{"compound": "SrCaCd2", "space_group": "Fm-3m", "method": "DFT-r2SCAN", "formation energy per atom [eV atom⁻¹]": -0.35}
{"compound": "tetragonal N₂TaTi₂W (110)", "space_group": "P4mm", "system": "6.5 Å slab", "method": "DFT-PBEsol", "mean nearest-neighbour distance [Å]": 2.037, "slab thickness between the outermost nuclei [Å]": 4.645, "minimum nearest-neighbour distance [Å]": 1.952}
{"compound": "3C-CSi", "space_group": "F4̄3m", "method": "B3LYP", "theoretical bandgap energy [eV]": 3.01, "expt.": "band gap 2.4 eV (3C, zincblende, 298 K)"}
{"compound": "tetragonal ordered TiW₀.₅Mo₀.₅Al₆", "space_group": "I4/mmm", "system": "neutral W-on-Al antisite defect (W(Al)) (next to 8 Al, 2 Mo and 2 W), 32-atom supercell, referenced to the pure elements", "method": "MACE-MPA-0 (machine-learned potential)", "E_f [eV]": 1.58}
{"compound": "hexagonal S₄VZr", "space_group": "P6̄m2", "system": "P incorporated on the S sublattice (P(S)) (next to 3 Zr), +1% biaxial strain in the (0001) plane, 1/16 doping", "method": "PBE+D3(BJ)", "density of states within about 0.4 eV of the Fermi energy [states/eV per atom]": 0.478, "spin polarization around the Fermi energy [%]": -16.22, "total magnetic moment per cell [μ_B]": 3.64, "maximum atom-resolved spin moment [μ_B]": 0.769}
{"compound": "orthorhombic ordered Ge₀.₅Si₀.₅O₂", "space_group": "C222₁", "system": "N incorporated on the O sublattice (N(O)) (site 1 of 2), substitution level 1/16", "method": "DFT-r2SCAN", "theoretical largest eigenvalue gap in the neighborhood of the Fermi level [eV]": 2.600, "theoretical HOMO-LUMO gap [eV]": 1.863}
{"compound": "orthorhombic ordered PdSi₀.₅Ge₀.₅", "space_group": "Pmc2₁", "method": "PET-MAD-S 1.6 (machine-learned potential)", "formation energy per atom [eV atom⁻¹]": -0.44}
{"compound": "orthorhombic Ba₂Sn (010)", "space_group": "Pnma", "system": "11.4 Å slab", "method": "DFT-PBE", "theoretical bandgap energy [eV]": 0.21}
{"compound": "orthorhombic CoCuNi₂ (110)", "space_group": "Pmm2", "system": "8.0 Å slab", "method": "DFT-PBEsol", "mean nearest-neighbour distance [Å]": 2.398, "slab thickness between the outermost nuclei [Å]": 6.182, "minimum nearest-neighbour distance [Å]": 2.348}
{"compound": "zinc-blende Si₀.₅Ge₀.₅ (110)", "system": "7.9 Å layer with hydrogen surface passivation", "method": "DFT-PBE", "centre-to-centre vertical distance between the film's highest and lowest atoms other than hydrogen [Å]": 5.885, "shortest distance between non-H atoms [Å]": 2.410}
{"compound": "monoclinic NbO₅V", "space_group": "Cc", "system": "neutral vanadium vacancy defect (Va(V)), simulation box of 28 atoms", "method": "DFT-PBE", "average outward breathing displacement of the defect's nearest neighbours [Å]": -0.337, "maximum atomic displacement in the host lattice [Å]": 1.345}
{"compound": "monoclinic ordered Hf₀.₇₅Zr₀.₂₅TeS₀.₂₅Se₀.₇₅", "space_group": "Cm", "method": "r2SCAN+D3(BJ)", "mean nearest-neighbour (NN) distance of sulfur for a coordination number of 3 [Å]": 2.563, "mean nearest-neighbour (NN) distance of tellurium for a coordination number of 3 [Å]": 2.877}
{"compound": "rhombohedral CoNi", "space_group": "R3̄m", "system": "neutral Ni-on-Co antisite defect (Ni(Co)), simulation box of 32 atoms", "method": "DFT-r2SCAN", "average outward breathing displacement of the defect's nearest neighbours [Å]": 0.001, "maximum atomic displacement in the host lattice [Å]": 0.006}
{"compound": "Al4BSb5", "space_group": "Imm2", "system": "(100) surface, 6.3 Å film", "method": "DFT-PBEsol", "work function [eV]": 4.91}
{"compound": "dhcp Al (0001)", "system": "11.7 Å slab", "method": "DFT-PBEsol", "remark": "doubtful", "density of states within about 0.2 eV of the Fermi energy [states/eV per atom]": 0.466}
{"compound": "monoclinic AlBGaIn₂Sb₅", "space_group": "C2", "method": "DFT-HSE06", "remark": "doubtful: it includes the strain energy of another functional's geometry", "ΔE_mix vs. C2221 In₂Ga₂AlSb₅ and C2221 In₂B₂AlSb₅ [meV per atom]": -7.700}
{"compound": "Cs2Rb", "space_group": "Fmmm", "system": "neutral Rb vacancy, 27-atom cell", "method": "revPBE+D3(BJ)", "density of states within about 0.4 eV of the Fermi energy [states/eV per atom]": 1.078}
{"compound": "trigonal N₃Ti₂Zr", "space_group": "P3̄m1", "system": "neutral Zr-on-Ti antisite defect (Zr(Ti)), 24-atom supercell, referenced to the pure elements", "method": "DFT (LDA)", "remark": "doubtful: it includes the strain energy of another functional's geometry", "E_f [eV]": -0.25}
{"compound": "monoclinic Al₂Se₃ (010)", "space_group": "Cc", "system": "10.0 Å slab", "method": "PBEsol+D3", "ionization energy [eV]": 5.86}
{"compound": "tetragonal O₄TiV (100)", "space_group": "P4̄2₁m", "system": "9.1 Å slab", "method": "r2SCAN+D3(BJ)-ATM", "theoretical bandgap energy [eV]": 0.32}
{"compound": "orthorhombic ordered In₀.₅Al₀.₅N (010)", "space_group": "Pna2₁", "system": "6.6 Å slab", "method": "DFT-PBEsol", "E_vac − E_CBM [eV]": 4.30}
{"compound": "face-centered cubic Pt (001)", "system": "7.9 Å slab", "method": "DFT-r2SCAN", "density of states within about 0.2 eV of the Fermi energy [states/eV per atom]": 1.693}
{"compound": "orthorhombic Fe₃NiPdPt (010)", "space_group": "Amm2", "system": "5.5 Å slab", "method": "DFT-PBEsol", "density of states within about 0.2 eV of the Fermi energy [states/eV per atom]": 0.921, "spin polarization around the Fermi energy [%]": -59.26, "maximum atom-resolved spin moment [μ_B]": 3.081}
{"compound": "hexagonal MoN₂Nb", "space_group": "P6̄m2", "system": "C incorporated on the N sublattice (C(N)) (next to 3 Mo and 3 Nb), x_C = 6.25%", "method": "DFT-PBEsol", "density of states within about 0.4 eV of the Fermi energy [states/eV per atom]": 0.368}
{"compound": "CdI2-type FeI₂", "system": "Ag incorporated on the Fe sublattice (Ag(Fe)), substitution level 1/8", "method": "rev-vdW-DF2", "lattice parameter along the a axis [Å]": 4.000, "lattice parameter c [Å]": 6.602, "mean dopant-site bond length (CN = 6) [Å]": 2.917, "relative change in volume per atom [%]": 1.613}
{"compound": "monoclinic GeIrPt₃Si₃", "space_group": "Pm", "method": "PET-OMat-S (machine-learned potential)", "VRH shear modulus G [GPa]": 71.51, "E_VRH [GPa]": 189.2, "VRH Poisson's ratio": 0.323}
{"compound": "hexagonal Be₅Zr", "space_group": "P6/mmm", "system": "neutral interstitial B (Bᵢ), simulation box of 54 atoms", "method": "AM05", "density of states within about 0.4 eV of the Fermi energy [states/eV per atom]": 0.265}
{"compound": "trigonal AlGaInN₃ (112̄0)", "space_group": "P3m1", "system": "8.2 Å slab", "method": "HSE06@PBE", "theoretical lowest direct bandgap [eV]": 1.936}
{"compound": "orthorhombic Li₂O₃Si", "space_group": "Cmc2₁", "method": "DFT-r2SCAN", "theoretical largest eigenvalue gap in the neighborhood of the Fermi level [eV]": 6.125, "theoretical HOMO-LUMO gap [eV]": 6.125}
{"compound": "AsClTi", "system": "free-standing 2D crystal", "method": "DFT (LDA)", "remark": "doubtful", "E_vac − E_CBM [eV]": 4.62}
{"compound": "GeSSe", "space_group": "P3m1", "system": "sheet, 1 layer", "method": "HSEsol", "remark": "doubtful", "ionization energy [eV]": 6.11}
{"compound": "CoSn2", "space_group": "I4/mcm", "system": "Al substituting for Sn, 1 in 16", "method": "DFT-PBEsol", "energy of substitution [eV]": -0.26}